Task: estimate the PET-OMat-S (machine-learned potential) result for the (110) Mg1 O3 V1 surface (Cmcm) (9.3 Å film).
Answer: surface formation energy 1.20 J/m²

Q: What does HISS give for the (110) Ba3 Ge2 Zn4 surface (C2/m) (12.4 Å film) (remark: doubtful: it includes the strain energy of another functional's geometry)?
A: The surface formation energy is 0.77 J/m².

Q: What does HSE06 give for the (100) surface of ZrPd2Al5 (I4/mmm) (6.1 Å film) (remark: doubtful: it includes the strain energy of another functional's geometry)?
A: The surface formation energy is 1.73 J/m².

Task: estimate the PBEsol result for the (110) In1 Ta3 surface (P4/mmm) (4.8 Å film).
Answer: surface formation energy 2.02 J/m²

Q: What does SevenNet-l3i5 (machine-learned potential) give for the (010) Ba1 I2 O6 surface (C2/c) (7.9 Å film)?
A: The surface formation energy is 0.30 J/m².

Q: What does HSE06 give for the (100) Ag2 B1 Ga1 O4 surface (I-4) (7.3 Å film)?
A: The surface formation energy is 1.12 J/m².

Q: What does TM give for the (100) Ir2 La1 Sc1 Ti1 surface (I-4m2) (4.3 Å film) (remark: doubtful: it includes the strain energy of another functional's geometry)?
A: The surface formation energy is 1.56 J/m².

Task: estimate the PBEsol result for the (11-20) Co5 Pd3 surface (P3m1) (3.9 Å film).
Answer: surface formation energy 2.34 J/m²

Q: What does r2SCAN give for the (010) As3 B2 In2 Sb1 surface (Cm) (3.7 Å film)?
A: The surface formation energy is 0.32 J/m².

Task: estimate the PET-OMat-S (machine-learned potential) result for the (100) Nb8 Ni1 surface (I4/mmm) (14.3 Å film).
Answer: surface formation energy 2.47 J/m²

Task: estimate the PBEsol result for the (110) Fe1 In1 Rh2 surface (Fm-3m) (4.4 Å film).
Answer: surface formation energy 1.65 J/m²

Task: estimate the HSE06 result for the (11-20) Ga1 Na1 Si1 surface (P6_3/mmc) (6.1 Å film) (remark: doubtful: it includes the strain energy of another functional's geometry).
Answer: surface formation energy 0.94 J/m²

Task: estimate the PET-OMat-S (machine-learned potential) result for the (100) Cu6 Mn1 Pt2 surface (C2/m) (10.5 Å film) (remark: not the ground state).
Answer: surface formation energy 1.69 J/m²

Task: estimate the sX-LDA result for the (110) Sr2 Zn3 surface (Cmce) (9.9 Å film) (remark: doubtful: it includes the strain energy of another functional's geometry).
Answer: surface formation energy 0.66 J/m²

Task: estimate the PBEsol result for the (10-10) surface of Y3CuAl3Ge2 (P-62m) (12.0 Å film).
Answer: surface formation energy 1.27 J/m²

Task: estimate the TM result for the (010) surface of Ti2Te3 (C2/m) (3.7 Å film) (remark: doubtful: it includes the strain energy of another functional's geometry).
Answer: surface formation energy 0.63 J/m²

Q: What does r2SCAN give for the (110) C1 Ta1 Zr1 surface (C2/m) (6.1 Å film)?
A: The surface formation energy is 2.87 J/m².

Task: estimate the PBEsol result for the (11-20) surface of Mg4Pt2GaGe (P-6m2) (10.9 Å film).
Answer: surface formation energy 1.21 J/m²

Task: estimate the MACE-MPA-0 (machine-learned potential) result for the (100) H1 Lu1 O1 Se1 surface (P2_1/m) (10.1 Å film).
Answer: surface formation energy 0.48 J/m²

Task: estimate the HSE06 result for the (100) Cs1 Na1 Te1 surface (P4/nmm) (10.5 Å film).
Answer: surface formation energy 0.25 J/m²

Task: estimate the LDA result for the (11-20) surface of Cu7Al (R-3m) (5.2 Å film) (remark: doubtful: it includes the strain energy of another functional's geometry).
Answer: surface formation energy 1.80 J/m²

Task: estimate the r²SCAN+SOC result for the (001) Ca1 Ge1 Pt1 surface (P2_1/c) (10.5 Å film) (remark: doubtful: it includes the strain energy of another functional's geometry).
Answer: surface formation energy 1.38 J/m²

Q: What does r2SCAN give for the (10-11) surface of BaMg2Ag2Ga2 (R-3m) (7.8 Å film)?
A: The surface formation energy is 0.96 J/m².

Q: What does r²SCAN+SOC give for the (100) surface of Fr2NbSeBr5 (I4mm) (3.8 Å film) (remark: doubtful: it includes the strain energy of another functional's geometry)?
A: The surface formation energy is 0.12 J/m².